Calculated properties

freestanding (101)-oriented ZrO2 thin film 6 cation layers thick, cut from the ferroelectric orthorhombic Pca2_1 phase, polar axis c, with 1 × (F⁻ added on the positive face and O replaced by F on the negative face) per 37 Å² cell; one-shot HSE06 on r2SCAN+rVV10 orbitals and geometries (remark: not checked against measurements; the k-mesh can miss a band edge); ionization potential of the positively poled surface 7.46 eV; ionisation energy I of the surface with negative bound charge 8.24 eV; EA of the positively polarized surface 2.20 eV; electron affinity of the negative polar surface 2.98 eV; calculated Eg (counting any surface states) 5.26 eV
RuAl [No. 221], in biaxial tension in (110), equal strains in the plane, free along its normal; DFT-PBEsol; average biaxial true stress at 0.8% equibiaxial strain 3.24 GPa; average biaxial true stress at 2% equibiaxial strain 7.62 GPa; average biaxial true stress at 4% equibiaxial strain 13.8 GPa; average biaxial true stress at 6% equibiaxial strain 18.5 GPa
S substituting for Co at the coincidence interface of Si-terminated CoSi2(111) with two sheets of graphene, one solute atom per 1.10 nm², matched at 3:7 surface cells, rotated by 10.9°, graphene strained by 0.1% and 0.1%; r2SCAN+rVV10 (remark: not checked against measurements; an idealized interface, with no sites tried inside the graphene; the solute relaxes over 1 Å off that site); minimum segregation energy over all sites, relative to a substitutional site in bulk CoSi2 (negative if bound) -1.80 eV
tetragonal (P42/nmc) ZrO2 co-doped with Gd on 6.25% and Ga on 6.25% of the cation sites, with compensating vacancies on 3.12% of the O sites, stress-free, one quasi-random Zr28Gd2Ga2O62 cell; DFT-PBEsol (remark: not checked against measurements); shortest edge length of the pseudo-cubic unit cell 5.081 Å; second-longest pseudocubic lattice parameter 5.120 Å; length of the longest pseudocubic cell edge 5.121 Å